Simulation summary

Crystal & System & Theory & Remark & Orders of magnitude by which uptake on Co(0001) is faster than on SiOCH at 250 °C & Orders of magnitude by which uptake on Co(0001) is faster than on SiOCH at 350 °C \\
\hline
bare Co(0001) versus methylated amorphous SiO2 (a model of SiOCH), with 2.8 Si-CH3 and 1.4 OH per nm² & initial uptake of bis(ethylcyclopentadienyl)ruthenium after the inhibitor 3-hexyne (100 Pa; a full layer wherever it stays), precursor at 10 Pa & transition-state theory on optB88-vdW//r2SCAN+rVV10 (no better than guessing on published processes) & r2SCAN+rVV10 missed its lab check on sticking probabilities; first steps on ideal surfaces, not a film's selectivity; one patch of a glass that a learned potential made; the slab may have a lower form; this approach missed its lab check on selectivity; uptake on Co(0001) is rough; uptake on SiOCH may be too high & -2.2 & -2.7 \\